Calculated properties

We ran HSE06+D3(BJ) on the O interstitial near the amorphous HfO2/monolayer WSe2 interface (0.1 Å into the monolayer WSe2 from interface 1, bonded to 1 Hf + 1 Se at charge 0, bonded to 3 Hf at charge -2) (remark: one site in one model; one charge is only metastable; includes a wider rearrangement of the stack; the defect moves or rebonds away from this site; not converged with the cell's size; its depth differs with its charge; this method missed its lab check) and found that its (0/-2) charge transition level above the VBM of monolayer WSe2 is -0.26 eV, its (0/-2) defect level below EC of 1L WSe2 is 2.01 eV, its (0/-2) charge transition level above the VBM of amorphous HfO2 is 2.10 eV, its separation between the amorphous HfO2 conduction-band edge and the 0/-2 trap level, EC − Et is 3.45 eV, its (-1/-2) charge transition level above the VBM of monolayer WSe2 is -1.25 eV and its (-1/-2) defect level below EC of 1L WSe2 is 3.00 eV.